Calculated properties

FeBaN$_3$(010) surface (C2/m), 8.9 Å thick film by HSE06 → density of states within about 0.2 eV of the Fermi level 0.067 states/eV per atom, spin polarisation near the Fermi level 99.99 %, largest spin moment on one atom 2.421 μB
AgZr$_2$Sc$_6$, (10-10) film, ~15 Å thick, indexed on the ordered crystal's axes, outermost Sc replaced by Lu by PBEsol → density of states within about 0.2 eV of the Fermi level 1.384 states/eV per atom